CaP$_{2}$Zn$_{2}$ [P-3m1, No. 164], temperature: 600, bands: hse06, carriers: holes, doping: 19; AMSET without the carriers' screening of phonons (r2SCAN's bands fitted to HSE06's, with spin-orbit coupling); p-type carrier mobility at 600 K computed with AMSET 38 cm2/V·s; hole mobility μ$_{h}$ at 600 K along the second-highest-mobility axis (AMSET) 43 cm2/V·s; POP share of the total hole scattering rate at 600 K (pure crystal) 98 %; intrinsic hole–polar-phonon scattering rate at 600 K 103.5 per ps; AMSET-calculated mobility at 600 K for a hole concentration of 10¹⁹ cm⁻³ 32 cm2/V·s; σ (p = 10¹⁹ cm⁻³, 600 K, AMSET) 51 S/cm